DFT results

compound  symmetry  case  functional  remark  result
KBa$_2$CuO$_3$  P4/mmm  ISPIN = 1  r2SCAN  -  computed min. direct gap 2.42 eV
PdNb$_2$S$_5$  C2/m  -  PBE  -  V/N 19 Å3/atom
Cs2HfS3  C2/m  no spin  r2SCAN  -  computed bandgap 2.6 eV
HfBe$_5$  P6/mmm  -  PBE  -  V/N 10 Å3/atom
CaCoO$_3$  P2$_1$/c  -  r2SCAN+U  the magnetic order is undecided  max. atomic moment 2.37 μB; magnetization 0.65 T; energy advantage of parallel spin alignment over the best alternative arrangement 0.0 meV per magnetic atom
NaMg$_2$Cd$_2$P$_3$  R$\bar{3}$m  -  PBEsol  -  volumetric mass density 3.76 g/cm³
hexagonal ErIr2In  P63/mmc, hexagonal  -  r2SCAN  -  volumetric mass density 14.26 g/cm³; Fermi-level density of states 1.034 per eV per atom
ν-DyBO3  P-1  -  HSE06  4f levels left out  computed bandgap 7.3 eV